DFT results

Hg0.3125Cd0.6875Te/Hg0.5Cd0.5Te on CdTe(001); HSE06 + SOC; electron barrier from the first layer into the second: -0.183 eV; hole barrier from the first layer into the second: -0.0870 eV; calculated first layer's gap: 0.696 eV; calculated second layer's gap: 0.425 eV
Lu₂Si₂O₇(010) on ZnPdF₆(123̄2); r²SCAN+rVV10 with HSE06 band edges; valence offset (film less substrate): 2.43 eV; conduction offset (film less substrate): 5.25 eV
Al(100)/PbCl₂(100) interface; r²SCAN+rVV10 (remark: this method failed a lab check: work of separation); work of separation: 0.427 J/m²
WC(101̄0)/Ca₃PN(110) interface; r²SCAN+rVV10 (remark: this method failed a lab check: work of separation); work of separation: 1.41 J/m²